DFT (r2SCAN) predicts that Ti4NbO5 (C2/m) has a magnetic moment of 0.00 μ_B/atom.